Calculated properties

Calculations on Ar bound to the Al vacancy in AlTi2C [P6_3/mmc, hexagonal] with r²SCAN+rVV10 on rescaled r²SCAN geometries (remark: not checked against measurements) yield a log₁₀(N_vac/N_host) for a trapped Ar fraction of 0.5 at T = 100 °C of -52.2, a log₁₀(N_vac/N_host) for a trapped Ar fraction of 0.5 at T = 400 °C of -29.5 and a log₁₀(N_vac/N_host) for a trapped Ar fraction of 0.5 at T = 800 °C of -19.0.

Calculations on Ar bound to the Si vacancy in titanium disilicide [Cmcm, orthorhombic] (the lowest of the inequivalent Si sites) with PBEsol on rescaled r²SCAN geometries (remark: not checked against measurements; the lowest interstitial has a host atom off its site, which may take a high barrier to reach; the small cell strains the interstitial, raising its energy; includes the vacancy's move to another kind of site) yield a log₁₀(N_vac/N_host) for a trapped Ar fraction of 0.5 at T = 100 °C of -66.1, a log₁₀(N_vac/N_host) for a trapped Ar fraction of 0.5 at T = 400 °C of -36.9 and a log₁₀(N_vac/N_host) for a trapped Ar fraction of 0.5 at T = 800 °C of -23.2.